Simulation summary

amorphous HfO2 with 6.7 OH per nm², reaction O-[C3H9Si]* + Ru(EtCp)2 → O-Ru(EtCp)* + [C3H9Si]EtCp (Ru(EtCp)2 = bis(ethylcyclopentadienyl)ruthenium) at a full inhibitor layer of (dimethylamino)trimethylsilane (bound by SiMe3(NMe2) + H* → SiC3H9* + C2H7N; 2.5 per nm²), 1.19 nm² cell, gas at 10 Pa / transition-state theory on ωB97M-V//r2SCAN+rVV10 (remark: not checked against measurements; from a constrained structure, not a true saddle; one patch of a glass that a learned potential made; with estimated vibrations) / log10 of the rate constant of the reaction from the adsorbed state in s⁻¹ (250 °C) -37.4
non-crystalline SiO2 with 4.1 surface OH groups per square nanometer, reaction O-[C4H12NSi]* + MoCp2H2 → O-MoH(C5H5)2* + [C4H12NSi]H (MoCp2H2 = bis(cyclopentadienyl)dihydridomolybdenum) at a full inhibitor layer of bis(dimethylamino)dimethylsilane (bound by SiMe2(NMe2)2 + H* → SiC4H12N* + C2H7N; 2.1 per nm²), less one molecule per cell,, 1.45 nm² cell, gas at 10 Pa / transition-state theory on HSE06-D3(BJ)//r2SCAN+rVV10 (remark: not checked against measurements; an unconfirmed saddle; one patch of a glass that a learned potential made; the reference layer relaxed to a lower form; the slab has a lower form; with estimated vibrations) / log10 of the rate constant of the reaction from the adsorbed state in s⁻¹ (250 °C) -17.7